Relaxed structures from a DFT study of these cases:
- Al in place of one N atom in the top plane of the TiN(100) surface
- Al in place of one N atom 2.1 Å below the TiN(100) surface
- Al in place of one N atom 4.3 Å below the TiN(100) surface

They can include metastable forms, forms that only their symmetry keeps from distorting, and reference structures, such as a clean host or a free molecule. Many lattices were held, and may come from another functional. Learned potentials proposed many of the starting structures, and made any amorphous part.

A slab (1 Al, 47 N and 48 Ti atoms), relaxed in rev-vdW-DF2 with the first 32 atoms held:
96
Lattice="8.4645 0 0 0 8.4645 0 0 0 24.1" pbc="T T F"
N 0 0 5.5
Ti 2.116 0 5.5
N 4.232 0 5.5
Ti 6.348 0 5.5
Ti 0 2.116 5.5
N 2.116 2.116 5.5
Ti 4.232 2.116 5.5
N 6.348 2.116 5.5
N 0 4.232 5.5
Ti 2.116 4.232 5.5
N 4.232 4.232 5.5
Ti 6.348 4.232 5.5
Ti 0 6.348 5.5
N 2.116 6.348 5.5
Ti 4.232 6.348 5.5
N 6.348 6.348 5.5
Ti 0 0 7.616
N 2.116 0 7.616
Ti 4.232 0 7.616
N 6.348 0 7.616
N 0 2.116 7.616
Ti 2.116 2.116 7.616
N 4.232 2.116 7.616
Ti 6.348 2.116 7.616
Ti 0 4.232 7.616
N 2.116 4.232 7.616
Ti 4.232 4.232 7.616
N 6.348 4.232 7.616
N 0 6.348 7.616
Ti 2.116 6.348 7.616
N 4.232 6.348 7.616
Ti 6.348 6.348 7.616
N 0 -0.001 9.733
Ti 0 2.116 9.721
N 2.115 2.116 9.736
Ti 4.232 2.116 9.719
N 6.349 2.116 9.736
N 0 4.233 9.733
Ti 2.114 4.234 9.727
N 4.232 4.233 9.736
Ti 6.35 4.234 9.727
Ti 0 6.348 9.737
N 2.115 6.348 9.733
Ti 4.232 6.348 9.721
N 6.349 6.348 9.733
Ti 2.114 8.462 9.727
N 4.232 8.463 9.736
Ti 6.351 8.462 9.727
N 2.117 0.001 11.817
N 6.347 0.001 11.817
N 0 2.116 11.814
N 4.232 2.116 11.801
N 2.117 4.231 11.817
N 6.347 4.231 11.817
N 0 6.348 11.832
N 4.232 6.348 11.814
Ti 0 0.009 11.862
Ti 4.232 0.009 11.86
Ti 2.125 2.116 11.86
Ti 6.34 2.116 11.859
Ti 0 4.224 11.861
Ti 4.232 4.223 11.86
Ti 2.125 6.348 11.862
Ti 6.34 6.348 11.861
Ti 0 2.116 13.899
Ti 4.232 2.116 13.884
Ti 2.082 4.266 13.922
Ti 6.382 4.266 13.922
Ti 0 6.348 13.879
Ti 4.232 6.348 13.899
Ti 2.082 8.43 13.922
Ti 6.382 8.43 13.922
N 4.232 0.003 13.958
N 2.119 2.116 13.958
N 6.345 2.116 13.958
N 0 4.233 13.995
N 4.232 4.229 13.958
N 2.115 6.348 13.995
N 6.349 6.348 13.994
N 0 8.463 13.994
Ti 4.232 0.035 15.93
Ti 2.151 2.116 15.93
Ti 6.313 2.116 15.93
Ti 4.232 4.197 15.93
Ti 0 0.117 16.007
Ti 0 4.115 16.007
Ti 2.233 6.348 16.008
Ti 6.231 6.348 16.007
N 2.132 0.016 16.074
N 6.332 0.016 16.074
N 0 2.116 16.13
N 4.232 2.116 16.104
N 2.132 4.216 16.074
N 6.332 4.216 16.074
N 4.232 6.348 16.13
Al 0 6.348 17.561

A slab (1 Al, 47 N and 48 Ti atoms), relaxed in rev-vdW-DF2 with the first 32 atoms held:
96
Lattice="8.4645 0 0 0 8.4645 0 0 0 24.1" pbc="T T F"
N 0 0 5.5
Ti 2.116 0 5.5
N 4.232 0 5.5
Ti 6.348 0 5.5
Ti 0 2.116 5.5
N 2.116 2.116 5.5
Ti 4.232 2.116 5.5
N 6.348 2.116 5.5
N 0 4.232 5.5
Ti 2.116 4.232 5.5
N 4.232 4.232 5.5
Ti 6.348 4.232 5.5
Ti 0 6.348 5.5
N 2.116 6.348 5.5
Ti 4.232 6.348 5.5
N 6.348 6.348 5.5
Ti 0 0 7.616
N 2.116 0 7.616
Ti 4.232 0 7.616
N 6.348 0 7.616
N 0 2.116 7.616
Ti 2.116 2.116 7.616
N 4.232 2.116 7.616
Ti 6.348 2.116 7.616
Ti 0 4.232 7.616
N 2.116 4.232 7.616
Ti 4.232 4.232 7.616
N 6.348 4.232 7.616
N 0 6.348 7.616
Ti 2.116 6.348 7.616
N 4.232 6.348 7.616
Ti 6.348 6.348 7.616
N -0.001 0.001 9.739
N 4.233 0.001 9.739
Ti 6.349 0.005 9.716
N 2.116 2.116 9.731
Ti 4.237 2.116 9.716
N 6.348 2.116 9.739
Ti 8.459 2.116 9.716
N -0.001 4.231 9.739
Ti 2.116 4.241 9.74
N 4.233 4.231 9.739
Ti 6.349 4.227 9.716
Ti 0.008 6.348 9.739
N 2.116 6.348 9.727
Ti 4.224 6.348 9.74
N 6.348 6.348 9.731
Ti 2.116 8.456 9.74
N 2.116 0.005 11.826
N 6.349 0.003 11.815
Ti 2.116 2.116 11.836
N 4.236 2.116 11.815
N 8.461 2.116 11.815
N 2.116 4.227 11.826
N 6.349 4.229 11.815
Ti 2.116 6.348 11.82
N 4.238 6.348 11.825
Ti 6.349 6.348 11.836
N 8.459 6.348 11.826
Ti 4.236 0.004 11.868
Ti 8.461 0.004 11.869
Ti 6.348 2.116 11.869
Ti 4.237 4.228 11.868
Ti 8.46 4.228 11.869
Ti 6.348 0.003 13.936
Ti 2.116 0.163 13.877
Ti 4.235 2.116 13.936
Ti 8.461 2.116 13.936
Ti 2.116 4.068 13.876
Ti 6.348 4.23 13.936
Ti 4.397 6.349 13.876
Ti 8.302 6.349 13.877
N 4.248 0.016 13.984
N 8.449 0.016 13.985
N 2.116 2.116 13.993
N 6.348 2.116 13.985
N 4.248 4.216 13.984
N 8.448 4.216 13.984
N 6.349 6.349 13.993
Al 2.118 6.347 14.461
Ti 2.116 2.117 15.996
Ti 6.348 2.117 15.971
Ti 0.017 4.249 15.977
Ti 4.214 4.251 15.977
Ti 6.348 6.349 15.996
Ti 0.016 8.449 15.978
Ti 4.215 8.447 15.977
N 6.348 0.006 16.127
N 4.237 2.117 16.126
N 8.458 2.117 16.127
N 6.348 4.227 16.126
N 2.115 4.238 16.259
N 0.004 6.349 16.262
N 4.226 6.349 16.259
N 2.115 8.46 16.261
Ti 2.112 6.352 16.745

A slab (1 Al, 47 N and 48 Ti atoms), relaxed in rev-vdW-DF2 with the first 32 atoms held:
96
Lattice="8.4645 0 0 0 8.4645 0 0 0 24.1" pbc="T T F"
N 0 0 5.5
Ti 2.116 0 5.5
N 4.232 0 5.5
Ti 6.348 0 5.5
Ti 0 2.116 5.5
N 2.116 2.116 5.5
Ti 4.232 2.116 5.5
N 6.348 2.116 5.5
N 0 4.232 5.5
Ti 2.116 4.232 5.5
N 4.232 4.232 5.5
Ti 6.348 4.232 5.5
Ti 0 6.348 5.5
N 2.116 6.348 5.5
Ti 4.232 6.348 5.5
N 6.348 6.348 5.5
Ti 0 0 7.616
N 2.116 0 7.616
Ti 4.232 0 7.616
N 6.348 0 7.616
N 0 2.116 7.616
Ti 2.116 2.116 7.616
N 4.232 2.116 7.616
Ti 6.348 2.116 7.616
Ti 0 4.232 7.616
N 2.116 4.232 7.616
Ti 4.232 4.232 7.616
N 6.348 4.232 7.616
N 0 6.348 7.616
Ti 2.116 6.348 7.616
N 4.232 6.348 7.616
Ti 6.348 6.348 7.616
N 4.232 0.001 9.742
Ti 6.348 0.005 9.721
N 8.463 0.002 9.74
N 2.116 2.113 9.735
Ti 4.237 2.115 9.72
N 6.347 2.117 9.737
Ti 8.46 2.117 9.721
N 0 4.233 9.742
Ti 2.115 4.236 9.736
N 4.233 4.232 9.738
Ti 6.35 4.228 9.72
Ti 0.006 6.349 9.735
N 2.117 6.348 9.723
Ti 4.229 6.35 9.736
N 6.352 6.349 9.735
Ti 2.116 8.458 9.735
N 6.348 0.005 11.814
N 4.236 2.115 11.812
N 8.46 2.117 11.814
N 2.117 4.233 11.82
N 6.351 4.229 11.812
N 4.233 6.348 11.82
N 0.004 6.351 11.848
Ti 2.114 6.351 11.78
N 2.114 8.461 11.848
Ti 2.118 2.106 11.854
Ti 6.346 2.119 11.856
Ti 4.218 4.247 11.865
Ti 0.016 4.255 11.875
Ti 6.359 6.348 11.854
Ti 0.024 8.441 11.873
Ti 4.21 8.449 11.875
N 8.457 0.009 13.948
Ti 0.013 2.123 13.909
Ti 4.202 2.101 13.913
Ti 2.116 4.164 13.9
Ti 6.364 4.263 13.913
Ti 4.301 6.349 13.9
Ti 6.343 8.452 13.909
Ti 2.097 0.05 13.963
N 2.107 2.108 13.978
N 6.339 2.126 13.961
N 0.004 4.245 13.971
N 4.244 4.221 13.952
N 6.358 6.359 13.978
Ti 8.415 6.368 13.964
N 4.22 8.461 13.971
Al 2.294 6.171 15.832
Ti 4.266 0.021 15.948
Ti 6.308 2.157 15.935
Ti 4.28 4.185 15.929
Ti 8.445 4.199 15.948
Ti 8.311 0.154 15.962
Ti 2.122 2.171 15.972
Ti 6.294 6.343 15.972
N 6.291 0.025 16.111
N 4.204 2.111 16.133
N 8.44 2.175 16.111
N 2.136 4.22 16.074
N 6.355 4.261 16.133
N 4.245 6.33 16.074
N 0.128 6.392 16.243
N 2.073 8.338 16.244
Ti 1.099 7.367 17.629

A slab (1 Al, 47 N and 48 Ti atoms), relaxed in rev-vdW-DF2 with the first 32 atoms held:
96
Lattice="8.4645 0 0 0 8.4645 0 0 0 24.1" pbc="T T F"
N 0 0 5.5
Ti 2.116 0 5.5
N 4.232 0 5.5
Ti 6.348 0 5.5
Ti 0 2.116 5.5
N 2.116 2.116 5.5
Ti 4.232 2.116 5.5
N 6.348 2.116 5.5
N 0 4.232 5.5
Ti 2.116 4.232 5.5
N 4.232 4.232 5.5
Ti 6.348 4.232 5.5
Ti 0 6.348 5.5
N 2.116 6.348 5.5
Ti 4.232 6.348 5.5
N 6.348 6.348 5.5
Ti 0 0 7.616
N 2.116 0 7.616
Ti 4.232 0 7.616
N 6.348 0 7.616
N 0 2.116 7.616
Ti 2.116 2.116 7.616
N 4.232 2.116 7.616
Ti 6.348 2.116 7.616
Ti 0 4.232 7.616
N 2.116 4.232 7.616
Ti 4.232 4.232 7.616
N 6.348 4.232 7.616
N 0 6.348 7.616
Ti 2.116 6.348 7.616
N 4.232 6.348 7.616
Ti 6.348 6.348 7.616
Ti 4.232 2.116 9.588
Ti 0 2.116 9.711
N 2.103 2.116 9.741
N 6.361 2.116 9.741
Ti 2.11 4.239 9.736
N 4.232 4.245 9.741
Ti 6.354 4.238 9.736
Ti 0 6.348 9.725
Ti 4.232 6.348 9.711
Ti 2.11 8.459 9.736
N 4.232 8.451 9.741
Ti 6.354 8.459 9.736
N 0 0 9.759
N 0 4.232 9.759
N 2.116 6.349 9.759
N 6.348 6.349 9.759
N 0 2.116 11.846
N 4.232 6.348 11.846
Ti 1.94 2.116 11.923
Al 4.232 2.116 11.908
Ti 6.525 2.116 11.923
N 2.099 4.249 11.864
N 6.365 4.249 11.864
Ti 0 4.253 11.907
Ti 4.232 4.408 11.923
N 0 6.348 11.852
Ti 2.095 6.348 11.907
Ti 6.368 6.348 11.907
Ti 4.232 8.288 11.923
Ti 0 8.444 11.907
N 2.099 8.448 11.864
N 6.365 8.448 11.864
Ti 2.126 0.01 13.98
Ti 6.338 0.01 13.979
Ti 0 2.116 14.024
N 0 4.237 14.024
Ti 2.126 4.222 13.979
Ti 6.338 4.222 13.979
Ti 0 6.348 13.977
N 2.111 6.348 14.024
Ti 4.232 6.348 14.024
N 6.353 6.348 14.024
N 0 8.46 14.024
N 2.099 2.116 14.062
N 6.365 2.116 14.062
N 4.232 4.249 14.062
N 4.232 8.447 14.062
Ti 4.232 2.116 14.224
Ti -0.001 4.252 16.005
Ti 2.096 6.348 16.005
Ti 6.368 6.348 16.005
Ti -0.001 8.445 16.005
Ti 2.095 2.116 16.053
Ti 6.369 2.116 16.053
Ti 4.232 4.253 16.053
Ti 4.232 8.444 16.053
N 0 2.116 16.193
N 2.108 4.24 16.186
N 6.356 4.24 16.187
N 0 6.348 16.175
N 4.232 6.348 16.193
N 2.108 8.456 16.186
N 6.356 8.456 16.187
N 4.232 2.116 16.302
